Simulation summary

a-InGaZnO₄ (cooling rate 3 K/ps), O atom (bonded to 1 In and 3 Ga at 1.85 to 2.49 Å), quenched structure 4, no defects | LAK on r²SCAN geometries (remark: such values missed their lab check; a learned potential made the glass) | ¹⁷O QCC (C_Q) 3.39 MHz